Computed values

At the r²SCAN+rVV10 level, the etch step (*Ge)(*Si)(*SiH)Ge(OH) + H2O(g) + H2O(g) → (*Ge)(*Si)Ge(OH)2 + *SiH2 + H2O(g) (H2O breaking the Ge-Si dimer bond, with a second H2O as the proton's relay) on Si0.5Ge0.5(100)-(2×1), with one H on each dimer atom (at the Ge that starts bonded to O at 1.81, Si at 2.40, Si at 2.48 and Ge at 2.45 Å, whose 2.48 Å bond breaks, 1.22 nm² cell) (remark: one random arrangement of the alloy) shows an equilibrium length of the product's new Ge-O bond of 1.80 angstrom and an equilibrium length of the product's new Si-H bond of 1.48 angstrom.